Formula, Symmetry, System, observed, Functional, Remark, Result
LaPdAgGa2, I-4m2, -, -, DFT-r2SCAN, -, theoretical E_g 0.0 eV
2H-SiC, -, +4.5% shear strain between [1-100] and [0001], "unstrained SiC (2H, P63mc): band gap 3.2 eV", B3LYP, -, theoretical E_g 3.9 eV
Ga2O3, "R3m, no. 160", -, "Ga2O3 (β, C2/m): band gap 4.8 eV (298 K)", HSEsol, -, theoretical E_g 3.7 eV
Mg6Ir2Cu, P-3m1, -, -, DFT-HSE06, -, formation energy -0.3 eV/atom
TiMnCoSn, "F-43m, no. 216", +3% biaxial strain in the (001) plane, -, HISS, without LO-TO splitting, highest-frequency Γ mode without LO–TO splitting 302 cm⁻¹
Sb2AlP2As, "P-3m1, no. 164", -, -, PET-OMat-S (machine-learned potential), -, formation energy 0.0 eV/atom
ferroelectric LiTaO3, -, +4.5% biaxial strain in the (0001) plane, -, PET-OMat-S+D3(BJ) (machine-learned potential), -, elastic strain energy 27.91 meV per atom; ⟨σ_∥⟩ (tension positive) 8.750 GPa
InGa2As3, "C2221, no. 20", -, -, r2SCAN+rVV10, doubtful: it includes the strain energy of another functional's geometry, formation energy -0.4 eV/atom